{"formula": "rhombohedral cesium lanthanum indium bromide CsLaIn₂Br₆", "sg": "R3", "xc": "PBEsol", "unit cell dimension a [Å]": 8.179, "c [Å]": 21.22}
{"formula": "BaSi4O9", "sg": "P-6c2", "case": "W substituting for Si (4-fold site), 1 in 8", "xc": "HSE06", "unit cell dimension a [Å]": 6.489, "c [Å]": 9.536, "⟨dNN⟩ (dopant site, 4-fold coordination) [Å]": 1.923, "relative change in volume per atom [%]": 3.687}
{"formula": "stephanite (Ag₅SbS₄)", "case": "cadmium substitutional on antimony, 1 in 4", "xc": "r2SCAN", "unit cell dimension a [Å]": 7.781, "cell length b [Å]": 12.64, "c [Å]": 8.660, "⟨dNN⟩ (dopant site, 3-fold coordination) [Å]": 2.456, "relative change in volume per atom [%]": 0.255}
{"formula": "rhombohedral platinum silver fluoride PtAgF₆", "sg": "R3̄", "xc": "r2SCAN", "unit cell dimension a [Å]": 5.063, "c [Å]": 14.69}
{"formula": "CrB-type ScSi", "sg": "Cmcm", "case": "beryllium substitutional on silicon, 5% Be", "xc": "r2SCAN", "unit cell dimension a [Å]": 3.987, "cell length b [Å]": 9.884, "c [Å]": 3.663, "⟨dNN⟩ (dopant site, 2-fold coordination) [Å]": 2.257, "relative change in volume per atom [%]": -0.205}
{"formula": "triclinic potassium gold bromide KAuBr₆", "sg": "P1̄", "case": "barium substitutional on potassium, 1 in 4", "xc": "r2SCAN", "unit cell dimension a [Å]": 5.209, "cell length b [Å]": 7.251, "c [Å]": 7.781, "⟨dNN⟩ (dopant site, 10-fold coordination) [Å]": 3.497, "relative change in volume per atom [%]": -0.740}
{"formula": "rhombohedral perovskite LaCuO₃", "case": "tungsten substitutional on lanthanum, 1 in 8", "xc": "r2SCAN", "unit cell dimension a [Å]": 5.496, "c [Å]": 13.42, "⟨dNN⟩ (dopant site, 9-fold coordination) [Å]": 2.243, "relative change in volume per atom [%]": 1.922}
{"formula": "Ag2InBSe4", "sg": "I-4", "case": "Ti substituting for In, 1 in 4", "xc": "HSE06", "unit cell dimension a [Å]": 5.900, "c [Å]": 10.71, "⟨dNN⟩ (dopant site, 4-fold coordination) [Å]": 2.487, "relative change in volume per atom [%]": -1.077}
{"formula": "trigonal HgZn₅S₅Se", "sg": "P3m1", "case": "phosphorus substitutional on sulfur (site 5 of 5), 1 in 20", "xc": "r2SCAN", "unit cell dimension a [Å]": 3.879, "c [Å]": 19.41, "⟨dNN⟩ (dopant site, 4-fold coordination) [Å]": 2.310, "relative change in volume per atom [%]": 0.012}
{"formula": "hexagonal ordered Hf₀.₇₅Zr₀.₂₅N", "sg": "P6̄m2", "case": "sulfur substitutional on nitrogen (next to 6 Hf), 1 in 16", "xc": "r2SCAN", "unit cell dimension a [Å]": 3.174, "c [Å]": 11.00, "⟨dNN⟩ (dopant site, 6-fold coordination) [Å]": 2.428, "relative change in volume per atom [%]": 2.953}
{"formula": "monoclinic platinum selenide PtSe₄", "sg": "P2₁/c", "xc": "r2SCAN+D3(BJ)", "unit cell dimension a [Å]": 6.626, "cell length b [Å]": 4.972, "c [Å]": 6.889, "ρ_calc [g cm⁻³]": 7.481, "mean distance to the closest neighbouring atom [Å]": 2.386, "conventional-cell β [°]": 91.82}
{"formula": "tetragonal barium magnesium silver germanide BaMg₂AgGe", "sg": "I4mm", "case": "silicon substitutional on germanium, 1 in 5", "xc": "r2SCAN", "unit cell dimension a [Å]": 4.574, "c [Å]": 12.16, "⟨dNN⟩ (dopant site, 5-fold coordination) [Å]": 2.746, "relative change in volume per atom [%]": -0.280}